When 3-layer WS2 with AbA CaC AbA stacking (sites lettered from the bottom, anions in capitals, in an applied vertical field D/ε0, positive upward, atoms held fixed) is calculated with HSE06 on r²SCAN+rVV10 geometries (remark: not checked against measurements), the frozen-ion polarizability normal to the layers per area divided by the vacuum permittivity ε_0 (slope of potential jump vs. field) is 15.12 angstrom.
We ran HSE06 on r²SCAN+rVV10 geometries on a 3-layer stack of MoSe2 in AbA BcB AbA stacking (sites lettered from the bottom, anions in capitals, in an applied vertical field D/ε0, positive upward, atoms held fixed) (remark: not checked against measurements) and found that its frozen-ion polarizability normal to the layers per area divided by the vacuum permittivity ε_0 (slope of potential jump vs. field) is 16.59 angstrom.